First-principles data

CaMgAu2 [R-3m], (11-20) surface, 9.3 Å film
functional: r²SCAN+SOC
density of states within about 0.2 eV of the Fermi level: 0.439 states/eV per atom

IrB₂ [Pmmn], (100) surface, 6.3-Å-thick slab
functional: DFT-HSE06
density of states within about 0.2 eV of the Fermi level: 0.145 states/eV per atom

C14 TiZn2 [P63/mmc], (10-10) surface, 8.6 Å film
functional: DFT-r2SCAN
density of states within about 0.2 eV of the Fermi level: 0.426 states/eV per atom
spin polarisation near the Fermi level: 17.45 %
largest spin moment on one atom: 1.190 μB

Sr2Ga3 [Cmcm], (001) surface, 6.5 Å film
functional: DFT-PBEsol
density of states within about 0.2 eV of the Fermi level: 0.891 states/eV per atom